DFT results

Crystal; System; Theory; Remark; C 1s binding energy shift relative to defect-free bulk in the initial-state approximation (single atom 4.7 Å from the defect centre) [eV]
4H-SiC; B_{C}–Cl_{C} complex, 4H, q = 0, C site with 4 Si at 1.88–1.90 Å and C site with 4 Si at 1.89 Å; r²SCAN; such values missed their lab check; -0.14